First-principles data

| Crystal | Space group | System | Functional | Remark | Result |
|---|---|---|---|---|---|
| 5-cation-layer brookite TiO2(100) slab in vacuum | - | indexed on a 9.2 × 5.4 × 5.1 Å cell, bare | r2SCAN+rVV10 | not checked against measurements | ⟨d_M–O⟩ for μ_2-O at the lower-E_vac surface 1.83 Å; mean Bader charge on O atoms coordinated by 2 cations on the lower-vacuum-level face -1.06 e; ⟨d_M–O⟩ for μ_3-O at the lower-E_vac surface 1.95 Å; mean Bader charge on O atoms coordinated by 3 cations on the lower-vacuum-level face -1.17 e |
| gaseous Ca(OH)2 | - | name: dihydroxocalcium | ωB97M-V without VV10//ωB97X-D3(BJ) | - | dipole moment 0.04 D |
| hydroxylated rutile SnO2(110), with 4.7 terminal OH and 4.7 bridging OH per nm² | - | reaction OH* + BuSH → SBu* + H2O (BuSH = butanethiol), 1.29 nm² cell | r2SCAN+rVV10 | sensitive to the slab's thickness | Bader partial charge on the reacting Sn atom in the transition-state structure 2.46 e; Bader partial charge on the reacting O atom in the transition-state structure -1.27 e; Bader partial charge on the reacting S atom in the transition-state structure -0.51 e; Bader partial charge on the reacting H atom in the transition-state structure 0.58 e |
| bare Si0.5Ge0.5(100), with buckled dimers (p(2×2)) | - | PCl3 adsorbed, 1.22 nm² cell | transition-state theory on rev-vdW-DF2//r2SCAN+rVV10 | not checked against measurements; one random arrangement of the alloy | Arrhenius activation energy E_a,des for desorption of the intact molecule, T = 250 °C 0.75 eV; log10[k_des,mol (s⁻¹)] at 150 °C 7.9; log10[k_des,mol (s⁻¹)] at 250 °C 9.6; log10[k_des,mol (s⁻¹)] at 350 °C 10.8; log10[k_des,mol (s⁻¹)] at 450 °C 11.6 |
| interface-adjacent O vacancy in the Al2O3/4H-SiC(0001) heterostructure | - | 3.4 Å into the amorphous Al2O3 from interface 1, the Si face, (0001), of 4H-SiC against Al2O3, at a site bonded to 3 Al | HSE | one site in one model; this method missed its lab check | a_iso (27Al, atom with the most spin, q = +1) 658.6 MHz |
| gas-phase reaction Al(OiPr)3 → Al(OiPr)2 + OiPr | - | - | PBE0-D3(BJ) | - | length of the Al-O bond to the dissociating ligand before dissociation 1.684 Å; total Wiberg-Mayer bond order to the leaving ligand 0.80; k_rel (relaxed force constant) of the bond undergoing dissociation 405 N/m; sum of Bader atomic charges over the leaving ligand in the reactant -0.84 e; electronic dissociation energy to frozen fragments 478 kJ mol⁻¹ |
| Al3Zr | I4/mmm, #139 | Zr randomly substituted for Al, D023 structure, 2.9 per 100 lattice sites, or 4% of the Al sites | GGA-PBEsol | - | typical spacing from one zirconium atom to the closest other zirconium atom 3.96 Å; typical interatomic distance from zirconium to the closest aluminum atom 2.83 Å; typical spacing from one aluminum atom to the closest other aluminum atom 2.83 Å |
| bare Ru(0001) | - | reaction [CHO2]* + Hf(NMe2)4 → NMe2* + [CHO2]Hf(NMe2)3* (Hf(NMe2)4 = tetrakis(dimethylamido)hafnium) at a full inhibitor layer of HCOOH (bound by HCOOH → CHO2* + ½ H2; 7.6 per nm²), 1.57 nm² cell | r2SCAN+rVV10 | not checked against measurements; an inhibitor lifts off the surface, over an unknown barrier; includes a rearrangement of the surface | energy of the transition state with respect to the separated reactants 1.34 eV; surface reaction barrier starting from the adsorbed state 2.32 eV |
| amorphous InGaZnO_x (In/Ga/Zn molar ratio 2/1/1) | - | In atom (bonded to 5 O; 3.38 Å from the defect) at interstitial H (charge -1; as a hydroxyl; nearest metals In at 2.4 Å, In at 2.6 Å, Zn at 2.6 Å, In at 2.6 Å and In at 3.3 Å) | r²SCAN | such values missed their lab check, which had only other elements; a learned potential made the glass; it may ionize in a larger cell; metals trap two of the electrons, and in HSE06 such forms are almost never as stable as charge +1 | quadrupole coupling constant C_Q of ¹¹⁵In 198 MHz; asymmetry parameter of the nuclear quadrupole interaction 0.13 |
| w-Ga0.75Sc0.25N:Lu with Lu at 2.08% of cation sites | - | stress-free, one quasi-random Ga35Sc12LuN48 cell, single domain | LDA | not checked against measurements | piezoelectric tensor component e33 1.64 C m⁻²; piezoelectric tensor component e31 -0.55 C m⁻²; piezoelectric tensor component e15 -0.29 C m⁻²; e31,f piezoelectric coefficient of a substrate-clamped film -1.34 C m⁻² |
| the reaction MoF6(g) + 2 NH3(g) → Mo(s) + N2(g) + 6 HF(g) | - | - | rev-vdW-DF2 | this method missed its lab check, putting depositions too far uphill | electronic energy of reaction 3.12 eV; Gibbs free energy of reaction at 200 °C and 1 bar partial pressure of each gas 0.22 eV; Gibbs free energy of reaction at 300 °C and 1 bar partial pressure of each gas -0.34 eV; Gibbs free energy of reaction at 400 °C and 1 bar partial pressure of each gas -0.89 eV |
| InGaZnO4 (amorphous, low density, 5.53 g/cm³) | - | O atom (bonded to 2 In and 1 Ga; 3.99 Å from the defect) at an O vacancy (charge +2; the missing O was bonded to 2 In and 2 Zn; nearest metals In at 2.0 Å, Zn at 2.5 Å, In at 2.6 Å, Zn at 3.1 Å and Zn at 3.3 Å) | LAK on r2SCAN geometries | such values missed their lab check; a learned potential made the glass; includes a lasting rearrangement of the glass | C_Q(¹⁷O) 5.57 MHz |